Calculated properties

Compound & Space group & Case & Theory & Remark & Result \\
\hline
RuNi & R-3m & - & PBEsol & - & density of states within about 0.2 eV of the Fermi level 1.299 states/eV per atom; mean Fermi velocity 3.725 10⁵ m/s \\
Sn$_{4}$C$_{3}$Ge & No. 156 & under biaxial strain of -1.2% in the (11-20) plane & rev-vdW-DF2 & - & density of states within about 0.2 eV of the Fermi level 0.219 states/eV per atom; energy relative to the unstrained cell 3.213 meV/atom; mean in-plane stress, positive in tension -1.965 GPa \\
RuCoPtSi$_{6}$ & No. 44 & - & PBEsol & - & density of states within about 0.2 eV of the Fermi level 0.371 states/eV per atom \\
cubic perovskite SrNbO$_{3}$ & - & - & WC & - & density of states within about 0.2 eV of the Fermi level 0.236 states/eV per atom \\
CdGeO$_{2}$Br$_{2}$ & No. 25 & - & PBE+D3 & doubtful & density of states within about 0.2 eV of the Fermi level 0.043 states/eV per atom \\
Sc3V3Bi2 & Amm2 & at 1 GPa & optB88-vdW & doubtful & density of states within about 0.2 eV of the Fermi level 1.155 states/eV per atom \\
Sr$_{2}$TaSnO$_{6}$ & No. 123 & external pressure of 2.5 GPa & LDA & - & density of states within about 0.2 eV of the Fermi level 0.151 states/eV per atom \\
Ag3Sn4 & I4/mmm & - & revTPSS & - & density of states within about 0.2 eV of the Fermi level 0.394 states/eV per atom \\
Sc$_{2}$ZnSi & No. 123 & - & r2SCAN & - & density of states within about 0.2 eV of the Fermi level 0.608 states/eV per atom; mean Fermi velocity 3.211 10⁵ m/s \\
Hg$_{3}$Ga$_{3}$Se$_{2}$STe$_{3}$ & - & ultrathin sheet, in the unit cell of In$_{3}$Ga$_{3}$Se$_{2}$STe$_{3}$ & PBEsol & - & density of states within about 0.2 eV of the Fermi level 0.771 states/eV per atom \\
strontium disilicide (SrSi$_{2}$) & No. 191 & - & PBE & - & density of states within about 0.2 eV of the Fermi level 0.605 states/eV per atom; mean Fermi velocity 6.293 10⁵ m/s \\
In4GaBi5 & I-4m2 & - & PBE & doubtful & density of states within about 0.2 eV of the Fermi level 0.136 states/eV per atom \\
TiNbSi4 & F222 & - & PBEsol & - & density of states within about 0.2 eV of the Fermi level 0.256 states/eV per atom \\
Zr$_{2}$VRu$_{3}$Si$_{3}$ & No. 38 & under biaxial strain of -1% in the (001) plane & PBEsol & - & density of states within about 0.2 eV of the Fermi level 0.638 states/eV per atom; spin polarisation near the Fermi level 8.86 %; largest spin moment on one atom 0.724 μB; energy relative to the unstrained cell 3.821 meV/atom; mean in-plane stress, positive in tension -3.661 GPa \\
Fe$_{3}$Co$_{2}$Mn & No. 123 & under biaxial strain of -3% in the (001) plane & PBEsol & - & density of states within about 0.2 eV of the Fermi level 1.001 states/eV per atom; spin polarisation near the Fermi level -3.86 %; largest spin moment on one atom 2.736 μB \\
Hf$_{2}$CdP$_{2}$ & No. 99 & external pressure of 10 GPa & revPBE & - & density of states within about 0.2 eV of the Fermi level 0.502 states/eV per atom \\